DFT results

With r²SCAN, we obtain for Zr3N2 (Immm, orthorhombic) a calculated density of 6.84 g/cm³, a decomposition energy ΔE_d (compound minus competing phases) of 9 meV/atom, a crystal binding energy relative to isolated atoms of 6.93 eV per atom and a N(E_F) of 0.39 per eV per atom.
With HSE06, we obtain for ScAsSe2S (P21/m, monoclinic) a computed band gap of 1.55 eV.
Calculations on ZnAu2O4 (C2/m, monoclinic) (temperature: 900, bands: hse06, carriers: electrons, doping: 19) with AMSET without the carriers' screening of phonons (r2SCAN's bands fitted to HSE06's, with spin-orbit coupling) yield an AMSET-calculated electron mobility μ_e at 900 K of 4 cm²/Vs, a second-best-axis μ_n at 900 K computed with AMSET of 5 cm²/Vs, a fraction of electron scattering due to polar phonons in the pure crystal at 900 K of 94 %, a polar optical phonon scattering rate of electrons in the pure crystal at 900 K of 317.4 per ps, an electron drift mobility μ computed using AMSET at a carrier density of 10¹⁹ cm⁻³ and 900 K of 4 cm²/Vs and an electrical conductivity at an electron concentration of 10¹⁹ cm⁻³ and 900 K (AMSET) of 6 S/cm.
With r2SCAN+rVV10, we obtain for GeSi5 (P-3m1, trigonal) a calculated density of 2.89 g/cm³, a decomposition energy ΔE_d (compound minus competing phases) of 5 meV/atom and a crystal binding energy relative to isolated atoms of 4.69 eV per atom.
Calculations on Li2NiGeO4 (C2/m, monoclinic) (temperature: 300, mass of: Li, mass: 63.5) with Boltzmann equation in the hybrid HSE06, with Li's mass set to 63.5 (remark: without scattering by spins) yield a ⟨κ_l⟩ (300 K, BTE, HSE06, one element assigned a different mass) of 5.30 W/(m K), a κ_L along the highest-κ_L direction with one element's mass modified (BTE, HSE06, 300 K) of 7.49 W/(m K), a smallest principal value of the HSE06 BTE lattice thermal conductivity tensor at room temperature with the mass of one element artificially altered of 2.53 W/(m K), a κ_L,max/κ_L,min at room temperature (HSE06 phonon BTE, mass of one element altered) of 2.96, an average κ_L without isotope scattering at room temperature (HSE06 BTE, one element's mass modified) of 5.45 W/(m K) and a lattice thermal conductivity along the a axis at room temperature from the Boltzmann transport equation using HSE06, with the mass of one element altered of 2.59 W/(m K).
With r²SCAN, we obtain for KSrBiTeO6 (P21, monoclinic) a ΔH_f of -1.83 eV per atom.
With r²SCAN, we obtain for Ba2LuAlO5 (P21/m) a shear modulus of 54 GPa and an elastic modulus (E) of 136 GPa.
Calculations on In4Al3Si3O12Br (P-43n, cubic) with r2SCAN+rVV10 yield a volume of 17.8 Å³/atom.
Calculations on Li2CaO2 (P-3m1, trigonal) (temperature: 300) with Boltzmann equation in the hybrid HSE06 yield a κ_l,avg (HSE06, T = 300 K) of 8.4 W/(m K), a lowest principal lattice thermal conductivity (LTC) at room temperature from an HSE06 phonon BTE calculation of 7.81 W/(m K), a κ_ph anisotropy ratio (max/min, 300 K, HSE06-BTE) of 1.11, an average phonon linewidth-to-frequency ratio at room temperature from the Boltzmann transport equation with HSE06 of 3.23 % and a ratio of coherences' conductivity κ_C to total lattice thermal conductivity at room temperature (Boltzmann equation, HSE06) of 4.67 %.
Calculations on the (0001) Lu5Zr3Co16 surface (P3m1, trigonal) with r²SCAN yield a surface energy per unit area of 1.78 J/m².
Calculations on Rb3Y2ScSe3S3 (Cm, monoclinic) with Meep, on r2SCAN with the gap of HSE06 yield a wire grid polarizer contrast ratio at 193 nm of 41.8 dB and a TM transmittance of the wire-grid polarizer at 193 nm of 26 %.
Calculations on orthorhombic perovskite ScVO3 with r2SCAN+U yield a B_0 of 202 GPa.
With HSE06, we obtain for DyLuO2S (P3m1, trigonal) (remark: 4f levels left out) a computed smallest direct gap of 4.29 eV and a computed band gap in the presence of spin-orbit coupling of 4.10 eV.
Calculations on Mg3Al3N5 (R3m, rhombohedral) with HSE06 yield a volume of 11.1 Å³/atom.
Calculations on Rb3Ba2ReO4(AsO4)2 (I41/acd, tetragonal) with r2SCAN0 yield a volume of 18.5 Å³/atom.
Calculations on niobium oxide dichloride (NbOCl2) (C2, monoclinic) with DD-r2SCANH with spin-orbit coupling yield a DD-r2SCANH minimum direct gap minus fundamental gap of 0.09 eV.
Calculations on Ba3Bi4O12 (Im-3m, cubic) with r2SCAN+rVV10, from the optical spectrum yield a plasma frequency of the Drude term of 3.16 eV.
With r²SCAN, we obtain for BaLaSbTe (P4/mmm, tetragonal) a calculated density of 5.57 g/cm³ and a crystal binding energy relative to isolated atoms of 4.41 eV per atom.
With r2SCAN+rVV10, we obtain for WZ indium phosphide a calculated density of 4.75 g/cm³, a decomposition energy ΔE_d (compound minus competing phases) of -247 meV/atom and a crystal binding energy relative to isolated atoms of 3.44 eV per atom. Experimentally, InP (F-43m) has a density of 4.79 g/cm³ (theoretical density) and a cohesive energy of 155 kcal/mol, or 3.36 eV per atom (four-coordinate structure).
With r2SCAN+U, we obtain for NiPd3O4 (Pmna, orthorhombic) a total magnetic moment per atom of 0.00 Bohr magnetons per atom.
Calculations on the (30-31) surface of Cu6AlSi (P-6m2) with r²SCAN yield a surface energy per unit area of 1.46 J/m².
With r²SCAN, we obtain for Ca2Pd6Al (Fm-3m, cubic) a room-temperature resistivity of 8.7 μΩ·cm.
Calculations on CaZn2Ti2Ta2O12 (R-3, rhombohedral) with HSE06 yield a static relative permittivity of 21.5.
With Boltzmann equation in the hybrid HSE06, we obtain for calcium orthovanadate (Ca3V2O8) (P21/c, monoclinic) (temperature: 300) a direction-averaged lattice thermal conductivity κ_lat at room temperature from the HSE06 phonon BTE of 1.95 W/(m K), a lowest principal lattice thermal conductivity (LTC) at room temperature from an HSE06 phonon BTE calculation of 1.59 W/(m K), a κ_ph anisotropy ratio (max/min, 300 K, HSE06-BTE) of 1.48, an average phonon linewidth-to-frequency ratio at room temperature from the Boltzmann transport equation with HSE06 of 3.04 % and a ratio of coherences' conductivity κ_C to total lattice thermal conductivity at room temperature (Boltzmann equation, HSE06) of 18.93 %. As measured, Ca3V2O8 (R3c) has a thermal conductivity of 0.014 W/(cm K) (single crystal).
With LDA, we obtain for Hg2TeF5 (Cm, monoclinic) a volume of 17.4 Å³/atom.
Calculations on Ca2Sn3O8 (R-3m, rhombohedral) with r²SCAN yield a total magnetic moment per atom of 0.00 Bohr magnetons per atom.
With r2SCAN+U+rVV10, we obtain for CoAl(BO3)2 (R-3, rhombohedral) a ΔH_f of -2.46 eV per atom.
Calculations on Li4VO4F (Cc, monoclinic) with r²SCAN yield a B_0 of 65 GPa.
Calculations on indium monosulfide (InS) (Pnnm, orthorhombic) (temperature: 300, bands: hse06, carriers: electrons, doping: 19) with r2SCAN's bands fitted to HSE06's (with spin-orbit coupling) yield a HSE06 band gap of the underlying bands, including spin–orbit coupling of 2.20 eV.
Calculations on MgTi4N4 (I4/m, tetragonal) (spin-orbit: if heavy) with r²SCAN yield a phonon-limited resistivity at room temperature along the most conductive direction (r2SCAN, with any spin-orbit correction) of 11.39 μΩ·cm, a maximum-to-minimum directional resistivity ratio from r2SCAN with any spin-orbit coupling correction of 2.90, a phonon-limited electrical resistivity at 77 K from the Ziman formula of 0.89 μΩ·cm, a temperature coefficient of the phonon-limited resistivity at room temperature (r2SCAN, with any spin-orbit correction) of 0.488 % per K, an electron transport relaxation time τ_tr at room temperature (Drude model, r2SCAN, incl. any SOC correction) of 12.4 fs and a r2SCAN plasma energy including any spin-orbit correction of 4.43 eV.
With r2SCAN+rVV10, we obtain for Ba3PbS4 (Pm-3m, cubic) a B_0 of 49 GPa.
Calculations on CuPdO2 (I4122, tetragonal) (temperature: 400) with Boltzmann equation in r2SCAN+U (remark: without scattering by spins) yield a r2SCAN+U BTE lattice thermal conductivity κ_lat at 400 K, averaged over x, y and z of 41.68 W/(m K), a r2SCAN+U BTE phonon thermal conductivity κ_ph in the direction of poorest heat conduction at 400 K of 40.28 W/(m K) and a r2SCAN+U Boltzmann-transport phonon thermal conductivity anisotropy factor (highest/lowest direction) at T = 400 K of 1.05.